First-principles data

orthorhombic ZnAs(001) surface, d_slab = 11.5 Å
functional: SCAN
electron affinity χ: 4.1 eV

Ti4HfPb5O15 (space group Cm, #8), V_Ti× defect (site 2 of 4), simulation box of 25 atoms
functional: PBEsol+U
calculated HOMO-LUMO gap: 1.161 eV

ScAl2InO6 (space group R3)
functional: r2SCAN
unit-cell parameter a: 5.110 Å
unit cell dimension c: 13.24 Å

GaIn2YN4 (space group Cm, #8), V_Ga× defect, 32-atom supercell, referenced to the pure elements
functional: r2SCAN
remark: doubtful
energy of formation: 6.7 eV

AlGa3AsSb3 (space group R3m, #160), Al_Sb× defect (site 2 of 3), 32-atom supercell, referenced to the pure elements
functional: PBEsol
remark: doubtful
energy of formation: 1.3 eV

AlGa2SbAs2 (space group C2, #5)
functional: r2SCAN
remark: doubtful: it includes the strain energy of another functional's geometry
E_f: -0.4 eV atom⁻¹

wurtzite CdO(11-20) surface (space group P63mc, #186), d_slab = 3.6 Å
functional: PBEsol
calculated energy gap: 1.3 eV
observed: bulk CdO (Fm-3m): optical gap 2.2 eV

hcp Fe, W_Fe defect, with 4.17% tungsten
functional: revPBE
remark: doubtful
near-Fermi-level density of states (DOS, window half-width ≈ 0.4 eV): 1.349 states/eV per atom

NiCoSi4 (space group P4/mmm, #123), Fe_Co defect, 1 in every 4 substituted
functional: PBE
unit-cell parameter a: 3.807 Å
unit cell dimension c: 5.382 Å
⟨d⟩ from the doped site to its 8 NNs: 2.309 Å
volume change per atom: 0.109 %

Si2SnGe (space group P4/mmm), (110) surface, 13.6 Å film
functional: PBE
calculated energy gap: 0.0 eV

TiHfS2Se2 (space group Cm, #8)
functional: PBE+D3(BJ)
unit-cell parameter a: 13.14 Å
b lattice parameter: 3.545 Å
unit cell dimension c: 6.141 Å
ρ_calc: 5.854 g/cm3
mean NN distance: 2.490 Å
angle between the a and c axes of the conventional cell: 117.2 deg

Al2PAs (space group P3m1), neutral As vacancy, 36-atom cell, from the pure elements
functional: MACE-MPA-0 (machine-learned potential)
energy of formation: 3.2 eV

BiSbI6 (space group R3, #146), nanosheet, N = 2 layers
functional: PBEsol+D3
calculated E_g (direct): 2.220 eV

Fe4Li4P2SbAs (space group I4mm, #107)
functional: PBEsol
net magnetization: 0.1 μ_B/atom

ZnMgSe2(11-20) surface (space group R3m, #160), d_slab = 6.1 Å
functional: HSE06
calculated E_g (direct): 3.290 eV

TiO2(10-11) surface (space group P3221, #154), d_slab = 3.9 Å
functional: HSE06
E_vac − E_VBM: 8.5 eV
observed: TiO2 (anatase, I41/amd): ionisation energy 7.3 eV (valence band maximum relative to vacuum)

Ti2SiGe3 (space group C2), (100) surface, 4.3 Å film
functional: PW91
remark: doubtful: it includes the strain energy of another functional's geometry
E_surf: 1.1 J m⁻²

K3SbO4 (space group P2/c, #13)
functional: PBE
calculated widest gap in the density of states around E_F: 1.924 eV
calculated HOMO-LUMO gap: 1.924 eV

Ta2O5(100) surface (space group Pmmn, #59), d_slab = 3.8 Å
functional: PBEsol
E_vac − E_VBM: 6.8 eV

BP, V_P× defect in a sheet, simulation box of 32 atoms
functional: LDA
net magnetic moment of the simulation cell (spin only): 0.995 μ_B
highest spin magnetic moment among all atomic sites: 0.242 μ_B

CoAgAl (space group P3m1), (11-20) surface, 5.6 Å film
functional: PBE
net magnetization: 0.5 μ_B/atom

3C-SiC (space group F-43m, #216), V_Si× defect, supercell of 54 atoms, under silicon-rich conditions
functional: PBE
energy of formation: 7.3 eV

PtIrSi2 (space group P21/m, #11), V_Pt× defect, 32-atom supercell, referenced to the pure elements
functional: PBE
energy of formation: 2.6 eV

Mo2Ta2O11 (space group R-3m, #166), nanosheet, N = 2 layers
functional: HSE06@PBE
electron affinity χ: 5.4 eV

TiZrO4(010) surface (space group P21/m, #11), d_slab = 3.8 Å
functional: HSEsol
E_vac − E_VBM: 8.7 eV

ZnMnS2 (space group P4/mmm, #123)
functional: PBE
calculated energy gap: 0.0 eV

rhombohedral Sb (space group R-3m, #166), In_Sb defect, 1 in every 32 substituted
functional: PBE
unit-cell parameter a: 4.358 Å
unit cell dimension c: 11.55 Å
⟨d⟩ from the doped site to its 3 NNs: 2.975 Å
volume change per atom: -0.862 %

GeSiN2O(001) surface (space group P21, #4), d_slab = 9.6 Å
functional: r2SCAN+D3(BJ)-ATM
E_vac − E_VBM: 6.7 eV

Pt4FeY (space group P-6m2, #187)
functional: r2SCAN
remark: doubtful: it includes the strain energy of another functional's geometry
E_f: -0.6 eV atom⁻¹

MgSrC2O6 (space group Pmc21, #26)
functional: r2SCAN
ρ_calc: 3.441 g/cm3
mean NN distance: 1.490 Å
unit-cell parameter a: 5.053 Å
b lattice parameter: 6.494 Å
unit cell dimension c: 6.821 Å
average nearest-neighbor distance around Mg (CN = 7): 2.266 Å

CoI2, nanosheet
functional: PBE
work function: 5.4 eV

WReSe4 (space group Cm), sheet, 1 layer
functional: optB88-vdW
near-Fermi-level density of states (DOS, window half-width ≈ 0.2 eV): 0.371 states/eV per atom